Simulation summary

| Formula | Symmetry | Method | Remark | Energy of mixing from ZrSnSe4 and HfSnSe4 in the I-4 structure [meV/atom] |
|---|---|---|---|---|
| hafnium zirconium tin selenide HfZrSn2Se8 | C2, No. 5 | HSE | doubtful: it includes the strain energy of another functional's geometry | -0.012 |